- Ge7 Pb2 Si1 (Imm2): DFT (r2SCAN) mean atomic volume 25.7 Å³ per atom
- InAlPSb (P3m1), (11-20) surface, 6.3 Å film: HISS EA 4.24 eV
- Pd2 Se3 Sn2 Te5 (P1): hybrid DFT (HSE06) computed energy gap 0.00 eV
- Au1 Ni1 Sn4(101) surface (P4/mmm), 7.4 Å thick film: DFT-PBEsol D(E) averaged from about 0.2 eV below to about 0.2 eV above EF 0.416 states/eV per atom
- Mg8In3 (C2/m), (100) surface, 9.6 Å film: TM (remark: doubtful: it includes the strain energy of another functional's geometry) specific surface energy 0.94 J/m²
- Cd4 Mg2 S4 Se1 Te1 (Cm): BEEF-vdW (remark: doubtful: it includes the strain energy of another functional's geometry) formation energy from the elements -0.84 eV atom⁻¹
- Br3 F4 I1 Rb4 (Amm2): r2SCAN-L CBM effective mass 1.28 mₑ
- Cs4Cu3NiAs4 (P1): HISS maximum site-projected spin moment 0.969 Bohr magnetons
- C1 Ga1 Ti2(11-20) surface (R3m), 4.6 Å thick film: DFT-PBEsol specific surface energy 2.56 J/m²
- Cd1 Pb2 Se1 Te2 (Imm2): DFT-PBEsol formation energy from the elements -0.37 eV atom⁻¹
- Br1 H1 Hf1 S1 (R3m), 2D sheet, layer count 2: DFT (LDA) (remark: doubtful) VBM depth below vacuum 6.79 eV
- CuAl2-type FeGe2, Li replacing Ge, sublattice concentration 1/16: r2SCAN+rVV10 D(E) averaged from about 0.4 eV below to about 0.4 eV above EF 0.406 states/eV per atom, spin polarization around the Fermi energy -12.54 %, net spin magnetic moment per cell 14.03 Bohr magnetons, maximum site-projected spin moment 2.160 Bohr magnetons
- Ge3 Mg4 Sn1 Sr2 (C222): DFT-PBEsol (remark: doubtful) D(E) averaged from about 0.4 eV below to about 0.4 eV above EF 0.187 states/eV per atom
- Hf5 Sb4 (I4/m): DFT (r2SCAN) D(E) averaged from about 0.4 eV below to about 0.4 eV above EF 0.817 states/eV per atom
- Al1 Ga2 In2 N5 (Cm), neutral native N interstitial, 30-atom supercell, referenced to the pure elements: hybrid DFT (HSE06) (remark: doubtful: it includes the strain energy of another functional's geometry) E_form 4.00 eV
- Cl3 Cs2 I3 Zr1 (Fmm2), Te replacing Cl (site 2 of 2), 16.7% Te-doped: SOGGA computed energy of the lowest unoccupied state relative to the highest occupied state 0.000 eV
- Pd6Ni2AgSn3 (C2/m): DFT-PBEsol mean atomic volume 15.2 Å³ per atom
- Fe2 Na2 O1 Se2(100) surface (I4/mmm), 8.0 Å thick film: hybrid DFT (HSE06) maximum site-projected spin moment 3.492 Bohr magnetons
- Al6 Ir1 Nb4 Rh1 (P-3m1): hybrid DFT (HSE06) (remark: doubtful: it includes the strain energy of another functional's geometry) formation energy from the elements -0.74 eV atom⁻¹
- Al4 Ba3(100) surface (Immm), 11.4 Å thick film: hybrid DFT (HSE06) computed energy gap 0.00 eV
- TaMo10 (C2/m), neutral Mo vacancy (site 4 of 5), 33-atom cell, Ta-rich: hybrid DFT (HSE06) (remark: doubtful: it includes the strain energy of another functional's geometry) E_form 4.06 eV
- Fe1 Hf4 (I4/m): DFT (LDA) (remark: doubtful: it includes the strain energy of another functional's geometry) formation energy from the elements -0.09 eV atom⁻¹
- Al2 Co1 O8 Te1(100) surface (Cmmm), 9.2 Å thick film: DFT (r2SCAN) specific surface energy 1.99 J/m²
- Pd1 Si1 Zr1 (Pnma), Zn replacing Si, 12.5% Zn-doped: DFT (r2SCAN) unit-cell edge length a 6.640 angstrom, lattice parameter b 3.897 angstrom, c-axis lattice parameter 7.650 angstrom, average distance from the impurity site to the 9 nearest atoms 2.709 angstrom, relative variation of the volume per atom 0.491 %
- Bi2 C1 Sc2 Ti2, (001) surface slab, thickness ≈ 15 Å, indices referred to the ordered cell, La substituted for the outermost Sc: DFT-PBEsol average nearest-neighbor distance ⟨dNN⟩ 2.454 angstrom, z_max − z_min of the atomic positions 12.76 angstrom, substituent–host NN distance in the slab 2.597 angstrom
- Bi3 In3 Se8 (R-3m), Te replacing Bi, sublattice concentration 1/6: DFT (r2SCAN) substitutional energy 1.51 eV
- TeO3 (P6322), V substituting for Te, 1 in 12: mBEEF net spin magnetic moment per cell 1 Bohr magnetons, maximum site-projected spin moment 0.160 Bohr magnetons
- Ba1 In1 P1 (P4/nmm), neutral Ba vacancy defect, 24-atom supercell, referenced to the pure elements: OFR2 (remark: doubtful: it includes the strain energy of another functional's geometry) E_form 5.24 eV
- Al2 Ta1 (Pnma), neutral interstitial O atom, Ta-rich environment, 24 atoms per supercell: hybrid DFT (HSE06) (remark: doubtful: it includes the strain energy of another functional's geometry) E_form -1.95 eV
- Co6 Fe5 Ga1(001) surface (Immm), 11.9 Å thick film: DFT-PBEsol D(E) averaged from about 0.2 eV below to about 0.2 eV above EF 0.672 states/eV per atom, spin polarization around the Fermi energy -42.72 %, maximum site-projected spin moment 2.894 Bohr magnetons
- Bi3 Sb1 Ti4 (R3): DFT (r2SCAN) formation energy from the elements -0.26 eV atom⁻¹
- MnP-type ZrTe: DFT-PBEsol D(E) averaged from about 0.4 eV below to about 0.4 eV above EF 0.482 states/eV per atom, VRH shear modulus G 50.01 GPa, VRH-averaged elastic modulus E 128.5 GPa, polycrystalline Poisson's ratio ν (Hill average) 0.284, longitudinal wave velocity of the polycrystalline aggregate 4.656 km s⁻¹, polycrystalline transverse sound velocity 2.556 km s⁻¹